First-principles data

1. film of thallium monoselenide (211) on monoclinic gallium oxide (100): r²SCAN+rVV10 ideal work of separation 0.435 J/m^2, shortest interatomic distance across the interface 2.59 Å, interface dipole potential step ΔV -0.144 eV
2. I4/mmm Ca4Sb2O(001) on Pnnm CaCl2(100), fit 2: r²SCAN+rVV10 ideal work of separation 0.486 J/m^2, shortest interatomic distance across the interface 2.63 Å, interface dipole potential step ΔV -1.61 eV